DFT results

Cs3RbCd2Sn2Te8 (P222)
functional: optB86b-vdW
remark: doubtful: it includes the strain energy of another functional's geometry
energy of mixing from Rb2CdSnTe4 and Cs2CdSnTe4 in the I-42m structure: 1.829 meV/atom